DFT results

GGA-PBEsol gives neutral v_{O} (site 3 of 3) in KVS2O8 [C2/m] (36-atom host supercell) an electronic density of states near the Fermi level (within about 0.4 eV) of 0.273 states/eV per atom, a spin polarization near the Fermi level of 100 %, a total spin moment per cell of 6 μ_B and a highest spin moment of any atom of 1.708 μ_B. rVV10 gives La_{Ba} in BaZn2GeSi [I4mm] (on 1 of 5 sublattice sites) an electronic density of states near the Fermi level (within about 0.4 eV) of 0.273 states/eV per atom. r2SCAN meta-GGA predicts that neutral Sn_{Au} in NiAuSn4 [P4/mmm] (24-atom host supercell) has an average nearest-neighbor outward relaxation at the defect site of 0.113 Å and a maximum host-atom displacement of 0.116 Å. DFT-LDA predicts that neutral V_{Zn} (site 3 of 4) in Mg4Zn4S7Se [Pm] (32-atom host supercell) has a total spin moment per cell of 1.926 μ_B and a highest spin moment of any atom of 0.284 μ_B. GGA-PBEsol gives Nb_{Y} in M-type YTaO4 (on 1 of 4 sublattice sites) a total spin moment per cell of 2 μ_B and a highest spin moment of any atom of 1.005 μ_B. DFT-LDA predicts that BaSr3Sb4H4 [P1] (remark: doubtful: it includes the strain energy of another functional's geometry) has a formation energy per atom of -0.8 eV atom⁻¹. r2SCAN+rVV10 predicts that Ga3Al3N5Sb [P3m1] has an electronic density of states near the Fermi level (within about 0.4 eV) of 0.088 states/eV per atom. r2SCAN meta-GGA predicts that Mo-site vanadium in NbMoAlC [P6_3mc] (on 1 of 8 sublattice sites) has a lattice parameter along the a axis of 3.065 Å, a c-axis length of 13.58 Å, a mean dopant–neighbour distance over the 3 closest atoms of 2.034 Å and a ΔV/V (per-atom volumes) of -0.552 %. r2SCAN meta-GGA gives neutral P_{As} (site 2 of 4) in Ga6PAs4Sb [Cm] (36-atom host supercell) a calculated largest spacing between adjacent energy levels near the Fermi level of 0.524 eV and a calculated HOMO-LUMO energy gap ΔE_HL of 0.524 eV. r2SCAN+D3(BJ) predicts that Sb_{S} (next to 1 Hf and 2 Zr) in HfZr3S4Se4 [P3] (on 1 of 12 sublattice sites) has a lattice parameter along the a axis of 7.471 Å, a c-axis length of 6.008 Å, a mean dopant–neighbour distance over the 3 closest atoms of 2.890 Å and a ΔV/V (per-atom volumes) of 0.672 %. r2SCAN meta-GGA predicts that ZrAu2Ga [Fm-3m] (remark: doubtful) has an electronic density of states near the Fermi level (within about 0.2 eV) of 0.348 states/eV per atom and an average Fermi velocity of 7.523 10⁵ m/s. vdW-DF-cx gives Cd_{Au} (5-fold site) in Ba2Au3CuAs4 [C222] (on 1 of 9 sublattice sites) an electronic density of states near the Fermi level (within about 0.4 eV) of 0.354 states/eV per atom. r2SCAN+D3(BJ) predicts that As substituting for Se (site 2 of 4) in In5Ga3Te4Se4 [P3m1] (1 in 12) (remark: doubtful: the moment doesn't fit the electron count, so bands are partly filled on this k-mesh) has a total spin moment per cell of 0.556 μ_B and a highest spin moment of any atom of 0.125 μ_B. HSE06 hybrid DFT predicts that HfRh6SiP3 [P-6] has a formation energy per atom of -1.1 eV atom⁻¹. rSCAN gives the (101) Cs2TeCl4Br2 surface [I4/mmm] (t_film = 12.2 Å) a calculated minimum direct energy gap of 2.844 eV. HISS predicts that W_{Nb} (5-fold site) in Ba2Nb5O9 [P4/mmm] (on 1 of 10 sublattice sites) (remark: doubtful) has an electronic density of states near the Fermi level (within about 0.4 eV) of 0.114 states/eV per atom.